When the Σ3 (110) twist grain boundary in fcc Al is calculated with DFT-r2SCAN (remark: not checked against measurements; the cut leaves faces that lie above the crystal's plain ones), the W_sep is 1.75 J m-2.

When the (32-53) twin boundary in WC-type TaN is calculated with RPBE (remark: not checked against measurements; a lower structure may exist), the W_sep is 3.05 J m-2.

We ran RPBE on the (20-21) twin boundary in WC-type MoP (remark: not checked against measurements) and found that its W_sep is 2.36 J m-2.

We ran DFT-r2SCAN on the Σ85 (920)[001] symmetric tilt grain boundary in fcc Cu (remark: not checked against measurements) and found that its W_sep is 2.77 J m-2.

When the Σ83 (735)[11-2] symmetric tilt grain boundary in CsCl-type IrAl is calculated with RPBE (remark: not checked against measurements), the W_sep is 2.71 J m-2.

When the Σ11 (332)[1-10] symmetric tilt grain boundary in fcc Rh is calculated with RPBE (remark: not checked against measurements), the W_sep is 2.90 J m-2.

When the (101) twin boundary in monoclinic ZrO2 is calculated with DFT-r2SCAN (remark: not checked against measurements; a lower structure may exist), the W_sep is 2.84 J m-2.

When the Σ77 (8-23)[11-2] symmetric tilt grain boundary in CsCl-type NiAl is calculated with DFT-PBEsol (remark: not checked against measurements), the W_sep is 3.84 J m-2.

When the Σ27 (552)[1-10] symmetric tilt grain boundary in bcc Nb is calculated with DFT-r2SCAN (remark: not checked against measurements), the W_sep is 3.66 J m-2.

When the Σ43 (335)[1-10] symmetric tilt grain boundary in rock-salt HfN is calculated with DFT-r2SCAN (remark: not checked against measurements), the W_sep is 2.88 J m-2.

When the Σ3 ATGB with boundary planes (55-1) and (117) and tilt axis [1-10] in cubic rock-salt TiC is calculated with RPBE (remark: not checked against measurements), the W_sep is 3.02 J m-2.

We ran DFT-PBEsol on the (41-54) twin boundary in hcp Ru (remark: not checked against measurements) and found that its W_sep is 4.91 J m-2.

We ran DFT-r2SCAN on the Σ9 (114)[1-10] symmetric tilt grain boundary in rock-salt MgO (remark: not checked against measurements) and found that its W_sep is 2.30 J m-2.

We ran DFT-r2SCAN on the Σ5 (310)[001] symmetric tilt grain boundary in θ-CuAl2 (remark: not checked against measurements) and found that its W_sep is 2.49 J m-2.

When the (338)[1-10] symmetric tilt grain boundary in C11b WSi2 is calculated with RPBE (remark: not checked against measurements; a lower structure may exist), the W_sep is 2.81 J m-2.

When the Σ = 17 (223)[1-10] symmetrical tilt boundary in CsCl-type RuAl is calculated with DFT-PBEsol (remark: not checked against measurements), the W_sep is 4.51 J m-2.